First-principles data

An O atom (in C2H5O3Zn; bonded to H and O; accepting an H bond from O, donating an H bond to O) of the adsorbed product of the step O-ZnEt* + O3 → O-Zn(CH2CH2-OOOH)* (earlier: ZnEt2 binds at O-H and loses Et as C2H6) on hydroxylated wz-ZnO(0001) (5.6 μ-OH nm⁻²) (coverage 0.92 × 10¹⁴ cm⁻²) was studied in r2SCAN on r2SCAN+rVV10 geometries (remark: the slab has an unscreened polarization field; the product may have lower forms), where its Bader atomic charge q(O) in the electronic ground state equals -0.66 e.
Within PBE0-D3(BJ)/SMD//B3LYP-D4, the reaction in which H<sub>3</sub>PO<sub>4</sub> in water splits the Si–N bond of Si(NH<sub>2</sub>)-NH at one vertex of a Si<sub>4</sub>(NH)<sub>6</sub> cage mimicking silicon nitride (all other vertices bearing H) (reactants plus 3 explicit H2O, etchant conc. 1 M, direct non-adduct route) (remark: this method missed its lab check; the change with temperature is unreliable; ωB97M-V's Si-N barriers are far below those from measured etch rates) is found to have a log10 k (Eyring, per bond, k in s⁻¹, 80 °C, 1 M etchant) of 9.3 and a log10 k (Eyring, per bond, k in s⁻¹, 160 °C, 1 M etchant) of 9.1.